{"compound": "HfTi4N(21-1) slab", "space_group": "C2/c, #15", "method": "r²SCAN", "surface energy [J/m2]": 2.31}
{"compound": "K5BaNb6O18", "space_group": "P-3m1", "system": "(10-10) surface", "method": "r²SCAN", "surface energy [J/m2]": 0.94}
{"compound": "SrCaScO3Cl(001) slab", "space_group": "P4/nmm, #129", "method": "r²SCAN+rVV10", "surface energy [J/m2]": 0.30}
{"compound": "SrYCuFeO5(001) slab", "space_group": "P4mm, #99", "method": "r²SCAN+U", "remark": "may be polar", "surface energy [J/m2]": 1.37}
{"compound": "BaCdSbCl(101) slab", "space_group": "P4/nmm, #129", "method": "r²SCAN", "surface energy [J/m2]": 0.39}
{"compound": "FeNiAs(001) slab", "space_group": "P4/nmm, #129", "method": "r²SCAN", "surface energy [J/m2]": 0.79}
{"compound": "Be3Al6GeSi2N12(130) slab", "space_group": "Pc, #7", "method": "r²SCAN", "remark": "may be polar", "surface energy [J/m2]": 2.34}
{"compound": "K3AsS4", "space_group": "Pnma", "system": "(011) surface", "method": "r²SCAN", "surface energy [J/m2]": 0.24}
{"compound": "NiFe2O4(010) slab", "space_group": "Ima2, #46", "method": "r²SCAN+U", "surface energy [J/m2]": 1.22}
{"compound": "ZrNb2N2(10-12) slab", "space_group": "P63/mmc, #194", "method": "GGA-PBEsol", "surface energy [J/m2]": 2.42}
{"compound": "AgHg2InTe4(102) slab", "space_group": "I-42m, #121", "method": "r²SCAN+rVV10", "surface energy [J/m2]": 0.34}
{"compound": "Ti7Mn8Sn5(110) slab", "space_group": "I4/m, #87", "method": "r²SCAN", "surface energy [J/m2]": 1.70}